{"compound": "Ba6PdCu", "space_group": "P-31c", "system": "(0001) surface, ending in Cu over 3 Ba and, on the other side, ending in 3 Ba over Pd", "method": "DFT (r2SCAN)", "surface energy averaged over both terminations [J m⁻²]": 0.40, "average isotropic surface stress (positive = tensile) [N/m]": -0.1}
{"compound": "LaPd5", "space_group": "P6/mmm", "system": "(10-11) surface, ending in LaPd2 over Pd and, on the other side, ending in Pd over Pd and Pd", "method": "DFT (r2SCAN)", "surface energy averaged over both terminations [J m⁻²]": 1.51, "average isotropic surface stress (positive = tensile) [N/m]": 1.3}
{"compound": "lithium vanadyl phosphate (101) surface", "space_group": "Pnma, orthorhombic", "system": "outermost layer O, subsurface half a plane of Li and VO2", "method": "r2SCAN+U", "surface energy averaged over both terminations [J m⁻²]": 0.87, "energy of filled surface states above the top of the valence band [eV]": 0.39, "energy of the lowest unoccupied surface state below the CBM [eV]": 0.33, "average isotropic surface stress (positive = tensile) [N/m]": 0.0}
{"compound": "AgMgSn2Te4 (10-1) surface", "space_group": "P2/m, monoclinic", "system": "outermost layer Te, subsurface AgSn and, on the other side, outermost layer MgSnTe2, subsurface Te", "method": "r2SCAN+rVV10", "surface energy averaged over both terminations [J m⁻²]": 0.40, "average isotropic surface stress (positive = tensile) [N/m]": 0.8}